First-principles data

When B19 VPt [Pmma] is calculated with MACE-MPA-0 (machine-learned potential) (remark: without LO-TO splitting), the maximum zone-center phonon frequency (no LO-TO splitting) is 217 cm⁻¹. When hexagonal Sc₂PBi [P6₃/mmc] (under biaxial strain of +1.5% in the (11-20) plane, other dimensions fixed) is calculated with GGA-PBEsol (remark: without LO-TO splitting), the maximum zone-center phonon frequency (no LO-TO splitting) is 327 cm⁻¹. When orthorhombic Ni₂Al [Cmc2₁] (external pressure of 10 GPa) is calculated with EAM (force field) (remark: without LO-TO splitting), the maximum zone-center phonon frequency (no LO-TO splitting) is 412 cm⁻¹. When trigonal CsLiCdF₆ [P312] is calculated with GGA-PBEsol (remark: without LO-TO splitting), the maximum zone-center phonon frequency (no LO-TO splitting) is 434 cm⁻¹. We ran GGA-PBEsol on tetragonal AgInCl₄ [I-4] (external pressure of 6 GPa) (remark: without LO-TO splitting) and found that its maximum zone-center phonon frequency (no LO-TO splitting) is 332 cm⁻¹. We ran GGA-PBEsol on trigonal RbNaCdF₆ [P312] (strained +3% in shear between [11-20] and [0001]) (remark: without LO-TO splitting) and found that its maximum zone-center phonon frequency (no LO-TO splitting) is 447 cm⁻¹. When tetragonal Zn₂GaPN₄ [I-4] is calculated with GGA-PBEsol (remark: without LO-TO splitting), the maximum zone-center phonon frequency (no LO-TO splitting) is 865 cm⁻¹. We ran HSEsol on ZrPtNiZn [I-4m2] (remark: without LO-TO splitting) and found that its maximum zone-center phonon frequency (no LO-TO splitting) is 211 cm⁻¹. We ran GGA-PBEsol on monoclinic Na₂YBiSe₄ [P2/m] (at the lattice parameters of Na₂AcBiSe₄) (remark: without LO-TO splitting) and found that its maximum zone-center phonon frequency (no LO-TO splitting) is 181 cm⁻¹. We ran r²SCAN on MgSnO3 [C2/m] (remark: without LO-TO splitting) and found that its maximum zone-center phonon frequency (no LO-TO splitting) is 703 cm⁻¹. We ran GGA-PBEsol on tetragonal Sc₈Zr₂LiZn [I4/mmm] (remark: without LO-TO splitting) and found that its maximum zone-center phonon frequency (no LO-TO splitting) is 373 cm⁻¹. When trigonal Th₂As₂Se [P-3m1] is calculated with r²SCAN (remark: without LO-TO splitting), the maximum zone-center phonon frequency (no LO-TO splitting) is 180 cm⁻¹.